Computed values

Within optB88-vdW//rev-vdW-DF2, the reaction MoH* → Mo* + H* on Mo(111) (remark: this method puts whole depositions too far uphill) is found to have a reaction energy relative to isolated adsorbed species, without coadsorbate interactions of 0.06 eV. The etch step *Ru + *F → RuF(g) (the Ru is an adatom, and takes F from the terrace) on Ru(0001) with 1.0 F per nm² on its terrace (1.01 nm² cell) was studied in rev-vdW-DF2//r2SCAN+rVV10 (remark: not checked against measurements; its electronic state is in doubt), where its ΔE<sub>r</sub> for forming the adsorbed products, before they desorb equals 0.16 eV and its E(adsorbed product, lowest form found) − E(reactant state) equals -0.76 eV.